Calculated properties

non-crystalline InGaZnO4, In atom (bonded to 5 O; 3.86 Å from the defect) at an O vacancy (charge 0; the missing O was bonded to 1 In, 1 Ga and 1 Zn; nearest metals In at 1.6 Å, Ga at 1.7 Å, Zn at 2.2 Å, Zn at 3.0 Å and Ga at 3.6 Å) by LAK on r2SCAN geometries (remark: such values missed their lab check, which had only other elements; a learned potential made the glass) -> ¹¹⁵In NMR quadrupolar coupling parameter C_Q 180 MHz
a-In-Ga-O (cation ratio In:Ga = 3:1), In atom (bonded to 6 O at 2.08 to 2.53 Å), defect-free, quenched sample 1 by r2SCAN with semicore states (remark: such values missed their lab check, which had only other elements; a learned potential made the glass) -> ¹¹⁵In NMR quadrupolar coupling parameter C_Q 283 MHz